Simulation summary

| crystal | system | theory | remark | result |
|---|---|---|---|---|
| a shorted capacitor of polar (Pca21) ZrO2 (111) between Ru(0001) electrodes | 6 cation planes thick, hcp Ru strained to fit the film, abrupt single-domain model, polarization counted from cubic fluorite, polarized from bottom to top, with one O vacancy just above cation plane 4 from the bottom (by its place in the cubic fluorite), on a site that is threefold in the bulk, one per 46 Å², neutral cell | spin-polarized r2SCAN+rVV10 on geometries relaxed without spin | not checked against measurements; an energy is sensitive to spin | VFE (uncorrected, relative to O$_{2}$ at 0 K) 6.18 eV |
| Al(111)/wz-Al$_{0.67}$Sc$_{0.33}$N(0001)/Al(111) heterostructure under short-circuit conditions | 8 cation planes thick, ordered alloy with zigzag chains of the rarer cation, fcc Al strained to fit the film, abrupt single-domain model, polarized from bottom to top, with one N vacancy in the layer of cation plane 6 from the bottom, one per 55 Å², neutral cell | PBEsol on r2SCAN+rVV10 geometries | not checked against measurements; an electrode reconstructed | VFE (uncorrected, relative to N$_{2}$ at 0 K) 4.36 eV |